At the G₀W₀@r2SCAN + r2SCAN relaxation energies level, cadmium at the germanium position in GeSi3 (space group #115) (chemically ordered alloy) (remark: a charge may not be stable; not converged with the cell's size; not checked against measurements) shows a transition level above valence band (-1/-2) of 0.80 eV. According to r2SCAN+rVV10+SOC, Ti_Mo–H_ad complex in free-standing monolayer 2H-MoSe2 (remark: depends on the cell's size; the same atoms are lower as another defect; such values missed their lab check) has a transition level above valence band (+1/0) of -0.24 eV, a transition level below conduction band (+1/0) of 1.71 eV and a transition level relative to the vacuum level (+1/0) of -5.72 eV. According to r2SCAN+rVV10+SOC, Si-for-W substitution in a freestanding 2H-phase WSe2 monolayer (remark: such values missed their lab check) has a transition level above valence band (+1/0) of -0.20 eV, a transition level below conduction band (+1/0) of 1.61 eV, a transition level relative to the vacuum level (+1/0) of -5.29 eV, a transition level above valence band (0/-1) of 0.74 eV, a transition level below conduction band (0/-1) of 0.68 eV and a transition level relative to the vacuum level (0/-1) of -4.35 eV. According to r2SCAN meta-GGA, a hydrogen interstitial defect in α-Al2O3 (N↑ − N↓ equivalent to 1 μB at q = 0 and 0 μB at q = -1) (remark: one charge is never the lowest (negative U); this method missed its lab check) has a transition level above valence band (0/-1) of 4.17 eV and a transition level below conduction band (0/-1) of 2.98 eV.